Computed values

vdW-DF2 gives Pb2Sn2AsSb3 in C2/m a volume of 33.8 Å³/atom.